Task: estimate the HSE06 hybrid DFT result for GaIn₆Sb₇ in R3, no. 146.
Answer: electron effective mass 0.02 m₀

Q: What does r2SCAN+rVV10 give for Si₆H₁₈F₂N₂Pd in C2/m, no. 12?
A: The volume is 11.4 Å^3/atom.